DFT results

crystal	symmetry	case	theory	m_h* (harmonic average over directions) [m0]
BN	Fmm2, no. 42	two-dimensional crystal, 3-layer slab	rev-vdW-DF2	0.707
In2SeS	Pmn21	-	r2SCAN	0.640